hexagonal C2 Si1 Zr1 (P6$_3$mc, hexagonal); GGA-PBEsol; formation energy per atom: 0.00 eV/atom
cubic O6 Pb1 Sr2 Zr1 (Fm-3m, cubic); r²SCAN; formation energy per atom: -2.74 eV/atom
monoclinic Ge2 Re1 (C2/m, monoclinic); optB86b-vdW; formation energy per atom: -0.01 eV/atom; vs experiment: Ge2 Re1 (phase not stated): formation enthalpy = -8.37 kJ/mol (vapor-tension measurements)
orthorhombic Mo3 Se8 Ta1 (Imm2, orthorhombic); GGA-PBE (remark: doubtful: it includes the strain energy of another functional's geometry); formation energy per atom: -0.68 eV/atom
triclinic Ba1 Co1 O10 V3 (P-1, triclinic); PBE+U; formation energy per atom: -2.33 eV/atom
monoclinic Co1 Fe1 Ge2 (P2$_1$, monoclinic); DFT-LDA (remark: doubtful: it includes the strain energy of another functional's geometry); formation energy per atom: -0.23 eV/atom
trigonal Al1 Li6 Pb5 (P3m1, trigonal); PET-MAD-S 1.6 (machine-learned potential); formation energy per atom: -0.23 eV/atom
rhombohedral Au2 I1 O3 (R-3m, rhombohedral); GGA-PBE (remark: doubtful: it includes the strain energy of another functional's geometry); formation energy per atom: 0.22 eV/atom
orthorhombic C2 Mg1 P2 Sn1 (Pmm2, orthorhombic); DFT-LDA (remark: doubtful: it relaxed to a cell whose proportions differ from the given one's by over 8%); formation energy per atom: 0.36 eV/atom
rhombohedral La2 S6 W1 (R-3, rhombohedral); GGA-PBE; formation energy per atom: -1.29 eV/atom
Cu2NiPb (Fm-3m); optB88-vdW; formation energy per atom: 0.29 eV/atom
triclinic Bi2 Ge1 Sn1 Te5 (P1, triclinic), 56% unlike-species pairs, P1 ordering; PET-OMAD-S (machine-learned potential); formation energy per atom: -0.16 eV/atom